DFT results

rhombohedral GeTe, ruthenium dopant on a germanium site | r2SCAN+rVV10 with HSE06 band edges (remark: this method missed its lab check on levels) | ZPL position for electron capture by a center of charge -2: 0.44 eV | Franck–Condon shift for electron capture at charge -2: 0.07 eV | spectral width of the emission at T = 300 K (e⁻ capture, initial q = -2): 0.14 eV
solution-phase reaction H₂O + GeF₃(OSiH₃) → SiH₃(OH) + GeF₃(OH) (solvent: water), 1 M undissociated species in pure water, implicit solvent only | LC-ωPBE-D3(BJ)/SMD//B3LYP-D4 (remark: checked against only a few measurements) | ΔrG(25 °C): -5.7 kJ/mol
a-In–Ga–Zn–O with cation ratio In:Ga:Zn = 1:1:2, O atom (neighbours Zn at 1.85 Å (which has 3 O), Zn at 2.01 Å (4 O), Zn at 2.02 Å (4 O), In at 2.24 Å (6 O)), defect-free, melt-quenched sample 1, broadened by 1 eV, energy scale aligned to the experimental peak of ZnO | r2SCAN with a full core hole (remark: such values missed their lab check; a learned potential made the glass) | X-ray absorption onset E_onset at the O K edge (0.25 Mb criterion): 531.85 eV | O K-edge absorption centroid position in the 528–548 eV window: 538.63 eV | 1st peak energy in O K-XANES (of 3 peaks): 533.1 eV | photon energy of O K-edge absorption peak 2 of 3: 537.6 eV | O K-edge absorption peak energy (3rd of 3 peaks): 539.2 eV
gas-phase reaction WOCl4 + H2 → W(O)HCl3 + HCl | ωB97M-V//PBE0-D3(BJ) (remark: not checked against measurements) | ΔH_298K for the reaction: 58.0 kJ/mol | Gibbs energy change on reaction at 298 K and 1 bar: 45 kJ/mol | Gibbs energy change on reaction at 500 K and 1 bar: 37 kJ/mol | Gibbs energy change on reaction at 700 K and 1 bar: 30 kJ/mol
S substituting for Co at the coincidence interface of Si-terminated CoSi2(111) with bcc Ta(110), 1 solute per 1.22 nm², 5:8 surface unit cell match, twist angle 24.7°, Ta strain 0.5% and -1.5% | DFT-r2SCAN (remark: not checked against measurements; an idealized interface, with no sites tried inside the Ta; the solute relaxes over 1 Å off that site) | segregation energy at the most stable site, relative to a substitutional site in bulk CoSi₂ (negative = favorable segregation): -0.29 eV
amorphous Al2O3 with 7.2 OH per nm², bis(ethylbenzene)molybdenum adsorbed on a full inhibitor layer of butylphosphonic acid (bound by BuPO3H2 + OH* → PC4H10O3* + H2O; 5.4 per nm²), less one molecule per cell,, 1.11 nm² cell | transition-state theory on r2SCAN+rVV10 (remark: not checked against measurements; crowded by its periodic images; one patch of a glass that a learned potential made; the reference layer relaxed to a lower form; the slab has a lower form; with estimated vibrations) | Arrhenius parameter Ea of molecular desorption at 250 °C: 0.77 eV | log10 of the prefactor of molecular desorption in s⁻¹ at 250 °C: 18.4 | log10[k_des,mol (s⁻¹)] at 150 °C: 9.2 | log10[k_des,mol (s⁻¹)] at 250 °C: 11.0 | log10[k_des,mol (s⁻¹)] at 350 °C: 12.2
one N atom replacing one O atom in a-InGaZnO₄ at a reduced density of 5.24 g/cm³ | HSE06 (relaxed in HSE06) (remark: a learned potential made the glass; not checked against measurements, and a related check on crystals missed) | width (standard deviation) of the distribution over sites of V_O filling energies (from half a molecule of N₂, charge going from 0 to -1, EF = E_CBM): 0.54 eV | width (standard deviation) of the distribution over sites of V_O filling energies (from half a molecule of N₂, charge going from +2 to -1, EF = E_CBM): 0.56 eV
elementary step Mo(CH₂CHCH₂)(CH₂CHCH)* + * → Mo(CH₂CHCH₂)* + CH₂CHCH* on Mo(110) | harmonic transition-state theory on rev-vdW-DF2 (remark: this method missed its lab check on barriers; the barrier may be too low, as DFT didn't follow the whole path) | log10(k1/s⁻¹), forward step, T = 200 °C: 3.7 | log10(k1/s⁻¹), forward step, T = 300 °C: 5.3 | log10(k1/s⁻¹), forward step, T = 400 °C: 6.4 | 300 °C reverse rate constant per site at unit coverages, log10(k/s⁻¹): 5.1
diamond-cubic Ge, substitutional oxygen impurity, charge state -2, O relaxed off-center, resembling an interstitial–vacancy pair, free-carrier scattering neglected | r2SCAN + T-matrix and Boltzmann transport (remark: this method missed its lab check on dopants that give free carriers; rough, as its electronic state depends on the k-points; rough, as an atom is too loosely held to be harmonic; sensitive to a small gap between the defect's levels) | defect concentration for a 10% reduction in lattice thermal conductivity at 300 K: 2.9e+18 cm⁻³ | defect concentration for a 50% reduction in lattice thermal conductivity at 300 K: 5e+19 cm⁻³
the (21-32) twin boundary in hcp Os | DFT-r2SCAN (remark: this method missed its lab check) | EGB: 2.576 J m⁻² | interfacial excess volume per unit area: 0.33 angstrom
Al₀.₇₅Sc₀.₂₅N (wurtzite), B content 8.33% of cation sites, (0001) thin film, in-plane biaxial strain -2%, one Al₃₂Sc₁₂B₄N₄₈ quasirandom supercell, homogeneous ferroelectric switching along the path through the planar h-BN-like configuration | r2SCAN+rVV10 | transition-state cell volume normalized per cation site: 20.04 Å3 | axial ratio c/a at the transition state: 1.492 | theoretical electronic band gap (at the transition state): 2.4 eV
polar o-phase of HfO₂ (Pca2₁), (011) film, equibiaxial strain +1%, single domain, long axis labelled 1, polarization axis labelled 3 with its sense taken from the fluorite parent | DFT-r2SCAN (remark: not checked against measurements) | effective piezoelectric coefficient d33,f of a clamped film along the film normal: -1.96 pm/V
Li/B co-substituted wurtzite ZnO with cation-site fractions of 8.33% Li and 8.33% B, σ = 0, monodomain, single SQS configuration, Zn₄₀Li₄B₄O₄₈ | DFT-HSE06 (remark: not checked against measurements) | piezoelectric stress coefficient e33: 1.24 C/m2 | piezoelectric stress coefficient e31: -0.30 C/m2 | piezoelectric stress coefficient e15: -0.35 C/m2 | substrate-clamped piezoelectric coefficient (e31,f): -0.82 C/m2
gaseous FeCl(CO)2⁺, cation of: dicarbonylchloroiron | ωB97M-V//ωB97X-D3(BJ) | ground-state multiplicity: 5
fluorine substituting for oxygen in amorphous indium gallium oxide with In:Ga = 2:1, on O site, pre-defect bond distances to Ga/In/In = 1.85/2.07/2.11 Å, EC − EF = 0, w.r.t. ½F₂ and ½O₂ | DFT-HSE06 (remark: a learned potential made the glass; not checked against measurements; one site in one model; may include the glass's own relaxation) | defect formation energy E^f[X^q] for q = +1: -0.85 eV | defect formation energy E^f[X^q] for q = -1: 1.47 eV
gas-phase dissociative ionization e⁻ + Ga(acac)3 → Ga(acac)2⁺ + acac + 2 e⁻, acac: acetylacetonato | PBE0-D3(BJ)//ωB97X-D3(BJ) (remark: not checked against measurements) | thermodynamic threshold (T = 0 K): 8.57 eV
metal-insulator-metal stack of amorphous HfO₂ and amorphous SiO₂ with TiN(001) electrodes (oxygen excess of 1.7 nm⁻²), O atom (bonded to 1 H at 0.99 Å, 1 Si at 1.67 Å and 1 Ti at 2.19 Å; bonded to the added H; 2.1 Å into the amorphous SiO2 from the electrode's outer plane) at interstitial H (2.3 Å into the amorphous SiO2 from the electrode's outer plane) in a stack | PBEsol ΔSCF on r2SCAN geometries (remark: atoms' shifts narrowly missed their lab check; one small model of the interface) | O 1s core-level shift (CLS) referenced to the same atom in the defect-free cell: 2.45 eV | initial-state term of ΔEB(O 1s) relative to the same atom in the defect-free model: 1.34 eV | final-state term of ΔEB(O 1s) relative to the same atom in the defect-free model: 1.11 eV
Co(C₆H₄O₂)(H₂O)₄(aq) = Co(C₆H₄O₂)(OH)(H₂O)⁻ + 2 H₂O + H⁺, ligand, in any protonation state: catecholate | ωB97M-V/SMD//B3LYP-D4 with no outer waters and a literature proton hydration energy (remark: this method missed its lab check; the method's mean absolute error on like measurements is 4.1 log units) | pKa value at 25 °C: 9.2 | standard Gibbs energy of reaction (ΔrG°) at 25 °C: 52.8 kJ/mol
gas-phase dissociation InEtCl2⁻ → InCl2 + C2H5⁻ | ωB97M-V//ωB97X-D3(BJ) (remark: not checked against measurements) | ΔE of dissociation at 0 K: 4.37 eV
gaseous BCl2Br, name: bromodichloroborane | ωB97M-V//ωB97X-D3(BJ) | energy of the relaxed cation relative to the cation at the neutral geometry: -0.24 eV
clean Si(001)-2×1, with one C atom just under the site, reaction GeH4(g) → GeH3* + H* (dissociative adsorption) at the two atoms of one dimer (bare Si and bare Si), 2.36 nm² cell | r2SCAN+rVV10 | TS distance between the Ge and Si atoms that become bonded: 3.15 angstrom | TS distance between the H and Si atoms that become bonded: 1.62 angstrom | transition-state interatomic distance of the Ge–H bond broken in the reaction: 1.77 angstrom | lower bound on ν‡ (imaginary mode, absolute value): 207 cm^-1
clean TiN(100), reaction benzotriazole → C6H4N3* + H* (by N-H scission, with the H going to the surface's N), cell footprint 1.16 nm² | r2SCAN+rVV10 | partial charge of the reacting Ti atom at the transition state from Bader analysis: 1.88 e | partial charge of the reacting H atom at the transition state from Bader analysis: 0.48 e
SiCl₃F* ⟶ SiCl₂F* + Cl* at the Si-terminated (011) facet of RhSi (MnP structure type, lattice constants b < a < c) | RPBE//rev-vdW-DF2 (remark: further bonds break past the saddle) | Ea,app (from the gas-phase reactant): 1.36 eV
gas-phase HCHO fragmenting into CH₂ and atomic oxygen | r2SCAN-D4//ωB97X-D3(BJ) (remark: not checked against measurements) | energy required to break the bond at T = 0 K: 7.39 eV